Simulation summary

NbS$_{2}$I$_{2}$, 2D form; HSE06@PBE; ionization potential (IP): 5.83 eV